Ga replacing Al near the interface of an amorphous Al₂O₃ layer on amorphous InGaZnO₄, 4-coordinated site (all O) in amorphous Al₂O₃, 1.8 Å away from interface 1
functional: hybrid DFT (HSE06)
remark: one site in one model; shallow levels aren't counted
equilibrium charge state over the entire bandgap of amorphous InGaZnO₄: 0.00 e

an O vacancy with added 2 F near the interface of amorphous SiO2 on amorphous InGaZnO4 (model 2), 0.5 Å into the amorphous InGaZnO4 from interface 1
functional: DFT (r2SCAN)
remark: one site in one model; shallow levels aren't counted
equilibrium charge state over the entire bandgap of amorphous InGaZnO₄: 0.00 e